First-principles data

formula, space group, theory, sizes of the largest moments within atomic spheres (Co) [μB], sizes of the largest moments within atomic spheres (F) [μB]
CoKF₄, Cmcm, HSE06 hybrid DFT, 3.15, 0.15